DFT results

- AlN(10-10), with one OH on each top Al and one H on each top N, B atom (bonded to 3 Cl, and to O of the surface) of intact adsorbed BCl3, coverage 1.08 per nm²: HSE06 ΔSCF on r²SCAN+rVV10 geometries (remark: not checked against measurements; the surface is metastable, as it has a lower form; a bond of the surface opens) core-level B 1s binding-energy shift (relative to B bonded to 3 Cl in gaseous BCl3) -3.01 eV
- SiO₂ (amorphous, 4.1 surface OH per nm²), B atom (in BHO; bonded to O, and to 2 O of the surface) of the adsorbed product of the step O-H* + O-B(OH)2* → (O)2B(OH)* + H2O (earlier: BCl3 binds at O-H and loses Cl as HCl, then H2O replaces the grafted group's Cl with OH, releasing HCl (twice)), coverage = 0.69/nm2: PBEsol ΔSCF on r²SCAN+rVV10 geometries (remark: not checked against measurements; one small patch, and a learned potential made the glass; the surface is metastable, as it has a lower form; the product may have lower forms) core-level B 1s binding-energy shift (relative to B bonded to 3 Cl in gaseous BCl3) -0.88 eV
- hexagonal boron nitride, B_N–B_N complex, at the measured lattice, charge 0, atom: B with 2 N at 1.45 to 1.48 Å and 1 B at 1.76 Å, bonded to the defect's own B: HSE06 ΔSCF on r²SCAN geometries (remark: such values missed their lab check, which had only other elements) core-level B 1s binding-energy shift (relative to the perfect crystal) -0.18 eV
- clean W(110) surface, B atom (in BCl2; bonded to 2 Cl, and to 3 W of the surface) of the adsorbed product of the step BCl3 → BCl2* + Cl*, coverage = 0.88/nm2: r²SCAN ΔSCF on r²SCAN+rVV10 geometries (remark: not checked against measurements; the product may have lower forms) core-level B 1s binding-energy shift (relative to B bonded to 3 Cl in gaseous BCl3, after adding the adsorbate-free surface's work function) -5.40 eV, initial-state part of the B 1s shift (relative to B bonded to 3 Cl in gaseous BCl3, after adding the adsorbate-free surface's work function) -1.77 eV, final-state (screening) part of the B 1s shift (relative to B bonded to 3 Cl in gaseous BCl3, after adding the adsorbate-free surface's work function) -3.63 eV